Simulation summary

[AM05] Cd2MnO6Sb (space group C2/m, #12), Hg-on-Cd substitution, 1 of 8 replaced (remark: not the ground state; doubtful: it includes the strain energy of another functional's geometry): energy of substitution = 1.38 eV
[PET-MAD-S 1.6+D3(BJ) (machine-learned potential)] Al4As4GaSb (space group I-4m2, #119) (remark: without LO-TO splitting): top zone-centre optical mode = 387 cm^-1
[HSE06] Hf5Sb3 (space group Fmmm, #69), neutral H interstitial, supercell of 32 atoms: N(E) within ~0.4 eV of E_F = 0.330 states/eV per atom
[optB88-vdW] AlBa2Te4 (space group P2_1/m, #11), neutral vacancy on the Ba sublattice (9-fold site), supercell of 28 atoms (remark: doubtful): N(E) within ~0.4 eV of E_F = 0.064 states/eV per atom
[PBEsol] SeZn4Zr3 (space group I4/mcm, #140), S-on-Se substitution, 1 of 4 replaced: N(E) within ~0.4 eV of E_F = 0.489 states/eV per atom
[PBEsol] Nb2Ru, film, in (001) orientation,, around 10 angstroms thick, outermost niobium swapped out for aluminum: work function Φ = 3.23 eV
[HSE06] CdSeTe4Zn4 (space group R3m, #160), (11-20) slab, 6.4 Å thick film: surface energy γ = 0.26 J/m2
[HSEsol] In2Te3Zr (space group C2/m, #12), (010) slab, 6.4 Å thick film: theoretical E_g = 0.43 eV
[r2SCAN] CrPt12Pd3 (space group P4/mmm): N(E) within ~0.4 eV of E_F = 1.312 states/eV per atom, spin polarization P close to the Fermi level = 18.78 %, largest atomic spin magnetic moment = 3.070 μB
[HSE06] Cd5ZnSe3Te3 (space group P3m1): unit-cell edge length a = 4.439 Å, length of lattice vector c = 21.84 Å
[r2SCAN] In2Al2NP3 (space group P3m1), neutral In vacancy (next to 3 N and 1 P), 32-atom cell (remark: doubtful: the moment doesn't fit the electron count, so bands are partly filled on this k-mesh): total spin moment m_s of the cell = 1.537 μB, largest atomic spin magnetic moment = 0.586 μB
[HSE06] BaF5Y (space group P4/mmm, #123), Ti-on-Y substitution, 1 of 4 replaced (remark: doubtful): theoretical widest gap in the density of states around E_F = 3.181 eV
[DD-r2SCANH] Al2AsCuSe2 (space group I-4m2, #119), Bi-on-Se substitution, 1 of 10 replaced: theoretical electronic gap between occupied and empty levels = 1.014 eV, total spin moment m_s of the cell = 1 μB, largest atomic spin magnetic moment = 0.218 μB
[RS-DDH] montroydite (HgO) (space group Pnma), Co substituting for Hg, 1 in 16: theoretical widest gap in the density of states around E_F = 1.752 eV, theoretical electronic gap between occupied and empty levels = 1.752 eV, total spin moment m_s of the cell = 3 μB, largest atomic spin magnetic moment = 2.533 μB; vs measured: undoped HgO (Pnma): band gap = 2.2 eV
[r2SCAN] BaSi4O9 (space group P-6c2), Nb substituting for Si (6-fold site), 1 in 8: energy of substitution = 1.14 eV
[r2SCAN] Ga2HfPd4Sc (space group P-6m2, #187), neutral O interstitial, supercell of 32 atoms: maximum host-atom displacement = 0.387 Å